Crystal & Symmetry & Functional & Remark & Mixing energy relative to Sr$_{3}$Ga$_{2}$P$_{4}$ and Ca$_{3}$Ga$_{2}$P$_{4}$ in the C2/c structure [meV/atom] \\
\hline
Sr$_{2}$CaGa$_{2}$P$_{4}$ & #1 & TPSSh & doubtful: it includes the strain energy of another functional's geometry & 0.353 \\